First-principles data

CCHCHCC on the Al-precovered (15.6 atoms nm⁻²), Al/Ir-terminated IrAl(110) surface, slab cell with a surface area of 1.02 nm²; RPBE//rev-vdW-DF2 (remark: the same calculation in rev-vdW-DF2 missed its lab check on clean surfaces; the surface itself rearranges); formation energy (against CH4(g) and H2(g)) 8.40 eV; change in adsorption energy from the clean surface (positive if weaker) -0.03 eV
oxygen vacancy (V_O) in the vicinity of the β-Ga2O3(-201)/amorphous SiO2 interface, 1.7 Å into the β-Ga2O3 from interface 1, at a site bonded to 3 Ga, Fermi level at the VBM of β-Ga2O3, against O2 molecules; HSE (remark: one site in one model; a nearby site is lower; a lower state of another sort isn't counted; not converged with the cell's size; not checked against measurements); formation energy (charge +2) -2.02 eV
interstitial hydrogen near the interface between SiO2 and Si(111), 0.8 Å into amorphous SiO2 from interface 2, bonded to 1 O at charge +1 and to 1 Si at charge -1, EF at the Si VBM, H2 molecule reference; HISS (remark: one site in one model; not checked against measurements); formation energy (charge +1) 0.50 eV; formation energy (charge -1) 2.40 eV
carbon adatom on the (110) face of CoAl with both aluminum and cobalt in the terminating layer; optB88-vdW//rev-vdW-DF2 (remark: the same calculation in rev-vdW-DF2 missed its lab check); formation energy (against CH4(g) and H2(g)) 1.51 eV
Ta(NH3)Cp(CO)3 adsorbed on N-terminated ε-TaN(10-11); r2SCAN+rVV10//rev-vdW-DF2 (remark: the same calculation in rev-vdW-DF2 missed its lab check; some starts fell apart, so it may be short-lived); formation energy (against Ta(s), CH4(g), H2O(g), NH3(g) and H2(g)) 6.67 eV
incoming O atom adsorbed on Mo(321) with 13.2 O per nm² already on the surface, slab cell with a surface area of 1.67 nm²; optB88-vdW//rev-vdW-DF2 (remark: the same calculation in rev-vdW-DF2 missed its lab check on clean surfaces; the layer rearranges into a lower form than its reference); formation energy (against H2O(g) and H2(g)) -1.94 eV
CF3C(O)CHC(CF)O* on Al/Cu-terminated θ-CuAl2(101); RPBE//rev-vdW-DF2 (remark: the same calculation in rev-vdW-DF2 missed its lab check); formation energy (against H2O(g), CH4(g), HF(g) and H2(g)) 9.71 eV
adsorbed SiH3SiH2SiH2 on Si-terminated TaSi2(10-12) carrying 6.5 pre-adsorbed I per nm², slab cell with a surface area of 1.53 nm²; rev-vdW-DF2 (remark: this method missed its lab check on clean surfaces; an adsorbed state may be short-lived; the search may have missed a lower arrangement of the layer); formation energy (against SiH4(g) and H2(g)) 0.62 eV; change in adsorption energy from the clean surface (positive if weaker) 2.26 eV